Simulation summary

TiVFe6 [R-3m] was studied in r²SCAN, where its formation energy equals -0.06 eV per atom.

BaVO3 [P63/mmc] was studied in r²SCAN, where its formation energy equals -2.99 eV per atom.

Within r²SCAN, Cd2OTe [I-42d] is found to have a formation energy of -0.79 eV per atom.

VSb3S6 [P2_1/m] was studied in r2SCAN+rVV10, where its formation energy equals -0.51 eV per atom.

Within r2SCAN+rVV10, TaBF8 [P-1] is found to have a formation energy of -3.29 eV per atom.

Within r2SCAN+rVV10, Sn2GeO4 [P21] is found to have a formation energy of -1.59 eV per atom.

Within r²SCAN, Cr3Si-type V3Pt is found to have a formation energy of -0.49 eV per atom.

Within r²SCAN, Ru3Ge7 [Im-3m] is found to have a formation energy of -0.16 eV per atom.

Within r2SCAN+rVV10, BiAl3Te3 [Cmc2_1] is found to have a formation energy of -0.36 eV per atom.

Within r²SCAN, Sc2WNiOs4B2 [P4/mbm] is found to have a formation energy of -0.53 eV per atom.

Sr2MoOS3 [Pnma] was studied in r²SCAN, where its formation energy equals -1.81 eV per atom.

B3O3N [R32] was studied in r²SCAN, where its formation energy equals -2.12 eV per atom.

Na3FeF6 [P21/c] was studied in r²SCAN, where its formation energy equals -2.89 eV per atom.

Within r2SCAN+U, Cu5MgO8 [I-4m2] is found to have a formation energy of -0.92 eV per atom.

Ti5MnSb3 [P6_3/mcm] was studied in r²SCAN, where its formation energy equals -0.48 eV per atom.

Within r²SCAN, Sr4SiSe2 [P6_3/mmc] is found to have a formation energy of -1.36 eV per atom.